Crystal  Space group  Case  Method  Remark  Result
GaMo2C MAX phase  #194  tin atom occupying a gallium lattice site (Sn_Ga), 1 out of 8  MS0  -  DOS near E_F (about ±0.4 eV) 0.567 states/eV per atom
rhombohedral Ga6PdPtBa2 (11-20)  #166  13.1 Å thick  HSE06 hybrid DFT  -  computed energy gap 0.0 eV
monoclinic MoZnF6  #12  sheet, number of layers: 1  HLE17  -  conduction band minimum below the vacuum level 8.5 eV
orthorhombic ordered Hf1.5Ti0.5Pt3  #38  -  r2SCAN meta-GGA  -  average volume per atom 17 Å³/atom
monoclinic Nb2ScLuO8  #3  -  r2SCAN meta-GGA  -  directionally averaged hole effective mass (harmonic mean) 2.323 m_0
tetragonal Zn4Pt2Sr (100)  #136  11.5 Å thick  HSE06 hybrid DFT  -  E_vac − E_F 3.9 eV
Co2IrW  -  (010) film, t_film ≈ 9 Å, surface ∥ parent {10-10}_hex  PBEsol+DMFT  -  largest long-lived d-shell local moment in the paramagnetic state 0.319 μ_B; largest instantaneous d-shell magnetic moment 1.496 μ_B; mass enhancement m*/m 1.324
tetragonal Pt2Hf (101)  #139  12.7 Å thick  optB88-vdW  -  DOS near E_F (about ±0.2 eV) 0.460 states/eV per atom
tetragonal ordered Cd0.2Zn0.8O  #119  mercury atom occupying a zinc lattice site (Hg_Zn) (site 1 of 2), 1 out of 20  r2SCAN meta-GGA  -  substitution energy 3.0 eV
RbTlO  C2/m  (010) surface, 11.0 Å film  WC  -  valence band maximum below the vacuum level 2.8 eV
CaZrTi2O7  C2  neutral O interstitial, 33-atom cell  HSE06 hybrid DFT  -  computed maximum bandgap in the neighbourhood of the Fermi energy 5.222 eV; computed gap between the highest occupied and lowest unoccupied levels 5.222 eV
Ru2Pd2SbAs  P-4m2  -  r2SCAN meta-GGA  -  bulk modulus B_0 174 GPa
HfSn2GeO8  Immm  (010) surface, 10.0 Å film  DFT (PBEsol)  -  conduction band minimum below the vacuum level 6.0 eV
monoclinic SnRu5Sc6  #12  tungsten atom occupying a scandium lattice site (W_Sc) (9-fold site), 1 out of 12  DFT (PBEsol)  -  DOS near E_F (about ±0.4 eV) 0.429 states/eV per atom
AsSeCl  C2/m  sheet, 1 layer  DFT-LDA  -  conduction band minimum below the vacuum level 5.0 eV
orthorhombic YGeBi  #63  -  DFT-LDA  doubtful  DOS near E_F (about ±0.4 eV) 0.370 states/eV per atom